Calculated properties

With HSE06, we obtain for a v_Rh (q = 0) center (site 2 of 2) in Rh2PtAl (space group #119) (relative to the pure elements, supercell of 32 atoms) (remark: doubtful: it includes the strain energy of another functional's geometry) a formation enthalpy of 0.65 eV.

With HSE06, we obtain for a v_O (q = 0) center in LaLuCu2O2Se2 (space group #99) (relative to the pure elements, supercell of 32 atoms) (remark: doubtful: it includes the strain energy of another functional's geometry) a formation enthalpy of 6.32 eV.

Calculations on a v_Sb (q = 0) center (site 7 of 8) in Ga5Al3Sb8 (space group #8) (relative to the pure elements, supercell of 48 atoms) with r2SCAN+D4 (remark: doubtful: it includes the strain energy of another functional's geometry) yield a formation enthalpy of 3.46 eV.

Calculations on a v_Y (q = 0) center (6-fold site) in Y3Se2 (space group #166) (supercell size: 35 atoms, chemical potential limit: Y-rich) with PBEsol yield a formation enthalpy of 1.92 eV.